DFT results

C in Fd3̄m, cadmium at a substitutional site, q = 0, S = 1, approx. C3v
functional: DD-PBE0 on HSE06 geometries
remark: such values missed their lab check; not corrected for spin contamination
zero-field splitting D (spin-spin part only): 2276 MHz
size of the zero-field splitting E (spin-spin part only): 0.00 MHz

wurtzite AlN in P63mc, C on N's site next to Ga on Al's site, charge +1, spin 1, about C1 symmetry
functional: PBEsol on HSE06 geometries
remark: such values missed their lab check; not corrected for spin contamination; values under 150 MHz may be the supercell's
zero-field splitting D (spin-spin part only): 10762 MHz
size of the zero-field splitting E (spin-spin part only): 113 MHz

c-BN, nitrogen vacancy complexed with a silicon substitutional on boron, q = 0, S = 1, approx. C3v
functional: DD-PBE0 on HSE06 geometries
remark: such values missed their lab check; not corrected for spin contamination
zero-field splitting D (spin-spin part only): 2692 MHz
size of the zero-field splitting E (spin-spin part only): 0.00 MHz

θ-Al2O3 in C2/m, N on O's site next to a vacancy of Al, charge 0, spin 1, on the Al site with 4 O at a mean 1.77 Å and the O site with 3 Al at a mean 1.83 Å, about Cs symmetry
functional: PBEsol on HSE06 geometries
remark: such values missed their lab check; not corrected for spin contamination
zero-field splitting D (spin-spin part only): 34139 MHz
size of the zero-field splitting E (spin-spin part only): 208 MHz